vacant O site near the boundary between non-crystalline Al2O3 and non-crystalline InGa3Zn2O8 (5.2 angstroms inside the Al2O3 (amorphous) from interface 1) was studied in HISS (remark: one site in one model; one charge is only metastable; the same calculation in HSE06 missed its lab check), where its Fermi level above the amorphous InGa3Zn2O8 VBM at which charge states +1 and 0 have equal formation energy equals 4.34 eV. Within r2SCAN, an O atom (bonded to 3 In and 1 Ga at 1.84 to 2.32 Å) (the lower in coupling of 2 such) in amorphous indium gallium zinc oxide with an atomic ratio of In:Ga:Zn = 10:1:1 (pristine structure from quench run 1) (remark: such values missed their lab check; a learned potential made the glass) is found to have a NQCC C_Q for ¹⁷O of -2.63 MHz and a η_Q of 0.21. the aqueous equilibrium [In(H2O)6]³⁺ + C6H5O7³⁻ ⇌ [In(C6H5O7)(H2O)3] + 3 H2O (ligand, in any protonation state: citrate) was studied in r2SCAN-D4/SMD//B3LYP-D4 with no outer waters (remark: the same calculation in ωB97M-V/SMD missed its lab check; the method's mean absolute error on like measurements is 8.8 log units), where its log K for binding at 25 °C equals 30.9. solid Mo(C5H4tBu)2(S2) (molecular crystal, space group P21/c, 4 formula units per primitive cell) was studied in r2SCAN-D4//rev-vdW-DF2 (remark: the same calculation in rev-vdW-DF2 missed its lab check on differences between like compounds), where its electronic sublimation energy (no vibrational corrections) equals 129.5 kJ mol⁻¹, its enthalpy of sublimation at 298 K, estimated as the static sublimation energy minus 2RT equals 124.5 kJ mol⁻¹ and its D4 dispersion correction to the static sublimation energy equals 77.9 kJ mol⁻¹. The reaction CH3* + H* → CH4(g) (recombinative desorption) at two neighbouring top atoms (N-CH3 and N-H) on H-precovered GaN(000-1), reaction site excepted (H adatoms at 0.75 per surface atom, 1.05 nm² cell) was studied in rev-vdW-DF2//r2SCAN+rVV10 (remark: r2SCAN+rVV10 missed its lab check on barriers; a higher saddle may lie on the way; a spin crossing wasn't calculated; its electronic state is in doubt; the saddle covers only part of the step), where its reverse activation barrier measured from the adsorbed final state equals 0.34 eV. Within B2GP-PLYP-D3(BJ)//ωB97X-D3(BJ), the gas-phase DEA reaction Ga(O)H + e⁻ → GaO + H⁻ (remark: not checked against measurements) is found to have a thermochemical threshold at 0 K of 2.66 eV. Within r2SCAN+rVV10, polar orthorhombic (Pca21) Hf0.5Zr0.5O2 with Ce on 6.25% of the cation sites ((001) film at -1% biaxial strain, one quasi-random Hf15Zr15Ce2O64 cell) (remark: not checked against measurements) is found to have an a-axis lattice parameter of 5.218 Å, a b-axis lattice parameter of 5.016 Å and a c-axis lattice parameter of 5.126 Å. Within rev-vdW-DF2//r2SCAN+rVV10, the reaction MoO2Cl2 → MoO2Cl* + Cl* at a full inhibitor layer of butylphosphonic acid (bound by BuPO3H2 → PC4H10O3* + ½ H2; 5.7 per nm²) on clean Ru(0001) surface (1.57 nm² periodic slab model) (remark: not checked against measurements; an inhibitor lifts off the surface, over an unknown barrier; includes a rearrangement of the surface; the adsorbed precursor is ionized, so this holds only at about one per cell; the inhibitors move aside, over an unknown barrier; the reference layer relaxed to a lower form; the top may be a constrained point on the way into the layer) is found to have an activation barrier relative to the adsorbed state of 0.54 eV. Within r2SCAN-D4//ωB97X-D3(BJ), the gas-phase dissociative ionization e⁻ + InMe(OH)2 → InMe(OH) + OH⁺ + 2 e⁻ (remark: not checked against measurements) is found to have a thermochemical threshold at 0 K of 16.56 eV. the gas-phase reaction Si(OMe)3(acac) → Si(OMe)3 + acac (acac: acetylacetonato) was studied in a collision-limit estimate on PBE0-D3(BJ) (remark: not checked against measurements), where its upper-limit estimate of log10(k_∞ / s⁻¹) at T = 200 °C equals -23.6, its upper-limit estimate of log10(k_∞ / s⁻¹) at T = 300 °C equals -15.7 and its upper-limit estimate of log10(k_∞ / s⁻¹) at T = 400 °C equals -10.2. Within ωB97M-V//PBE0-D3(BJ), the gas-phase reaction [Ti(NH2)4]2 → 2 Ti(NH2)4 (remark: not checked against measurements; unsure, as CCSD(T) disagrees) is found to have a dissociation enthalpy (T = 298 K) of 98.6 kJ mol⁻¹, a reaction free energy at 298 K and 1 bar of 30 kJ mol⁻¹, a reaction free energy at 500 K and 1 bar of -17 kJ mol⁻¹ and a reaction free energy at 700 K and 1 bar of -64 kJ mol⁻¹. Within PBE0-D3(BJ)//ωB97X-D3(BJ), the gas-phase dissociative ionization e⁻ + InMe(OEt) → In(OEt) + CH3⁺ + 2 e⁻ (remark: not checked against measurements) is found to have a thermochemical threshold at 0 K of 10.67 eV. aqueous [Fe(NO3)(H2O)5]⁺ (octahedral, quintet, ligand bound by 1 O; ligand, in any protonation state: nitrate) was studied in ωB97M-V/SMD//B3LYP-D4 with no outer waters, where its energy of the highest occupied molecular orbital equals -8.914 eV, its E(LUMO) (may correspond to a diffuse state) equals 0.409 eV, its continuum solvation energy equals -405.7 kJ mol⁻¹ and its dipole moment in the center-of-mass frame equals 20.51 D. Within PBEsol, random substitution of silicon by ruthenium in Ru2Si (Pnma, #62) (6.2 defects per 100 lattice sites, i.e. 19% of the Si sublattice) is found to have a crystallographic density D_x of 10.4 g/cm3 and a volume change relative to the perfect crystal with the same number of lattice sites (uncertainty at least 0.5 percentage points) of 1.1 %. the reaction Al(CH3)* + H* → Al* + CH4* on Al-terminated θ-CuAl2(001) was studied in rev-vdW-DF2 (remark: this method puts whole depositions too far uphill), where its reaction energy for separately adsorbed reactants and products equals -0.40 eV. Within rev-vdW-DF2, the sublimation 1/2 Zn2(S2CNEt2)4(s) → ZnC10H20N2S4(g) (molecular crystal, space group P21/c, Z = 2 in the primitive cell) (remark: this method missed its lab check on differences between like compounds) is found to have a zero-point energy contribution to the sublimation enthalpy of -3.6 kJ mol⁻¹. Within r2SCAN, a Zn atom (bonded to 3 O at 1.86 to 1.97 Å) in a-InGaZnO4 at a low density of 5.24 g/cm³ (pristine structure from quench run 8) (remark: such values missed their lab check; a learned potential made the glass) is found to have an electric quadrupole interaction constant C_Q(⁶⁷Zn) of 53.1 MHz and a η_Q of 0.44. Within rev-vdW-DF2, single Sb atom on suspended single-layer 1H-TaS2 with one V_S in the top face (adsorbed from above) is found to have a q_Bader(Sb) of 0.07 e, a m_Hirshfeld(Sb) of 0.00 μ_B, a spin moment of the whole cell (N↑ − N↓) of 0 μ_B and a closest Sb–Ta distance of 2.94 Å. Within optB88-vdW//rev-vdW-DF2, CH2NH adsorbed on Al/Rh-terminated RhAl(110) (remark: the same calculation in rev-vdW-DF2 missed its lab check) is found to have an adsorbate binding energy (negative = attractive) of -1.33 eV and a formation energy (gas-phase references: CH4, NH3, H2) of 1.01 eV. an isolated pair of neutral Fe and Sb atoms (lowest electronic state found, head-on collision, by centre-of-mass energy) was studied in scalar-relativistic LDA (remark: not checked against measurements), where its minimum internuclear distance at a collision energy of 1 eV equals 1.782 Å, its minimum internuclear distance at a collision energy of 3 eV equals 1.709 Å, its minimum internuclear distance at a collision energy of 10 eV equals 1.560 Å, its minimum internuclear distance at a collision energy of 30 eV equals 1.357 Å, its minimum internuclear distance at a collision energy of 100 eV equals 1.098 Å and its minimum internuclear distance at a collision energy of 300 eV equals 0.854 Å. the (203) symmetric tilt boundary with tilt axis [010] in C11b WSi2 was studied in LAK + Landauer transport (remark: the same calculation in r2SCAN missed its lab check on pure metals' clean boundaries; a lower structure may exist; sensitive to the cell, as the crystal has few channels), where its ASR (area-specific resistance) equals 12.1 fΩ m², its R̄ equals 63.7 % and its Landauer conductance per unit area equals 0.05280 ×10¹⁵ S/m². Within r2SCAN ΔSCF on r2SCAN+rVV10 geometries, an O atom (bonded to 2 H, and to Si of the surface; donating an H bond to O) of intact adsorbed H2O on dehydrated amorphous SiO2 with strained, exposed Si sites and 1.4 free OH/nm² (coverage = 0.69/nm2) (remark: its lab check passed, but had no case like this; one small patch, and a learned potential made the glass; the surface is metastable, as it has a lower form; at best metastable, as a reacted form is lower) is found to have an O 1s core-level binding energy (CLBE, from the surface's pre-adsorption vacuum level, aligned to one measured peak) of 541.67 eV, an O 1s chemical shift referenced to the substrate's own O 1s line of 3.50 eV, an O 1s BE shift from the substrate line (initial-state part only) of 2.67 eV and a final-state relaxation term in BE(O 1s) − BE(substrate O 1s) of 0.83 eV. an isolated neutral Zr–Au atom pair (lowest state found, head-on (180° c.m. scattering), c.m. energies) was studied in scalar-relativistic Hartree-Fock (remark: not checked against measurements), where its minimum internuclear distance at a collision energy of 1000 eV equals 0.727 Å and its minimum internuclear distance at a collision energy of 3000 eV equals 0.530 Å. SiMe3Cl adsorbed on β-Si3N4(0001) with 6.0 OH and 6.0 NH per nm² (molecularly adsorbed at 0.67 per nm²) was studied in RPA+rSE@PBEsol//r2SCAN+rVV10 (remark: not checked against measurements; the surface is metastable, as it has a lower form), where its electronic adsorption energy ΔE_ads, exothermic negative equals -0.40 eV. a free-standing (100) slab of monoclinic (P21/c) Hf0.5Zr0.5O2 with 6 cation layers (alternating Hf and Zr planes, -1.5% biaxial strain, clean surfaces) was studied in one-shot HSE06 on r2SCAN+rVV10 orbitals and geometries (remark: not checked against measurements; the k-mesh can miss a band edge), where its bulk-referenced electron affinity (average of the two surfaces) equals 2.93 eV. an isolated neutral Nb–Xe atom pair (positive sign corresponds to δ+ on Xe, lowest electronic state obtained) was studied in scalar-relativistic r2SCAN, where its electric dipole moment at an internuclear distance of 1.4 Å equals -0.27 D, its electric dipole moment at an internuclear distance of 1.5 Å equals -0.55 D, its electric dipole moment at an internuclear distance of 1.6 Å equals -0.55 D, its electric dipole moment at an internuclear distance of 1.8 Å equals -0.36 D, its electric dipole moment at an internuclear distance of 2 Å equals 0.03 D and its electric dipole moment at an internuclear distance of 2.2 Å equals 0.54 D. Within r2SCAN ΔSCF, an N atom (bonded to 4 Ti at 1.98 to 2.07 Å; 2.2 Å from the defect's centre; in the electrode's outer plane) at a Ti vacancy (in the electrode's outer plane) in a stack of TiN(001)–amorphous HfO2–TiN(001) junction with O added at an areal density of 5.2 nm⁻² (remark: atoms' shifts narrowly missed their lab check; one small model of the interface; the stack has a lower, rebuilt form; atoms move off their sites) is found to have a N 1s BE (vs. E_F, calibrated to one measured line) of 395.88 eV and a ΔE_B(N 1s) relative to the electrode-interior average without the defect of -1.41 eV. a free-standing (101) slab of polar orthorhombic (Pca21) HfO2 with 8 cation layers (polar axis along c, under -1.5% biaxial strain, 1 OH⁻ adsorbed on the positive surface and 1 H⁺ on the negative surface per 35 Å² cell) was studied in r2SCAN+rVV10 (remark: not checked against measurements), where its average bond length of 2-fold coordinated O at the negative polar surface equals 1.97 Å, its avg. O Bader charge (bound to 2 cations, negative polar face) equals -1.25 e, its average bond length of 3-fold coordinated O at the negative polar surface equals 2.12 Å, its avg. O Bader charge (bound to 3 cations, negative polar face) equals -1.31 e, its average bond length of OH coordinated to 2 cations on the negatively polarized surface equals 2.20 Å and its average Bader charge q_B of OH bridging 2 cations on the negatively polarised face equals -0.70 e. the gas-phase dissociation RhCp(NMe3) → RhCp + NMe3 was studied in r2SCAN-D4//ωB97X-D3(BJ) (remark: not checked against measurements), where its dissociation energy at 0 K equals 1.30 eV. Within harmonic transition-state theory on optB88-vdW//rev-vdW-DF2, the H-transfer step from adsorbed CCHCH2CCCHCHC to the Ir(211) surface, CCHCH2CCCHCHC* → CCHCHCCCH2CC* + H* (remark: the same calculation in rev-vdW-DF2 missed its lab check on barriers) is found to have a log10 k_fwd (s⁻¹) at 200 °C of 6.5, a log10 k_fwd (s⁻¹) at 300 °C of 7.9, a log10 k_fwd (s⁻¹) at 400 °C of 8.9 and a log10 of the site-normalized backward rate constant in s⁻¹ at unit coverages, 300 °C of 5.2. Within DD-PBE0 on HSE06 geometries, N on O's site next to Si on In's site in bixbyite In2O3 (Ia-3) (charge +3, spin 1/2, on the In site with 6 O at a mean 2.19 Å, about C1 symmetry, nucleus: In with 6 O at 2.12 to 2.31 Å, 3.21 Å from the atom with the most spin) (remark: the isotropic part lacks core polarization) is found to have an isotropic hyperfine coupling constant a_iso for ¹¹⁵In of 73.6 MHz and an anisotropic ¹¹⁵In hyperfine interaction constant b (A∥ = a + 2b) of 6.56 MHz. C (Fd-3m, #227) (tensile axis ∥ [110], all other σ_ij = 0) was studied in PBEsol (remark: not checked against measurements; in r2SCAN an instability sets in before the peak), where its engineering strain at the peak of the tensile stress–strain curve equals 25 %.